r2SCAN on HSE06 geometries gives N<sub>O</sub> in bixbyite diindium trioxide in Ia-3, cubic (charge 0, spin 1/2, about C1 symmetry, nucleus: O with 4 In at 2.15 to 2.25 Å, 2.89 Å from the atom with the most spin) (remark: in a test radical the isotropic part was over 25% off the all-electron value) an isotropic ¹⁷O hyperfine coupling a of -6.86 MHz and an axial ¹⁷O hyperfine coupling b (A∥ = a + 2b) of -6.74 MHz.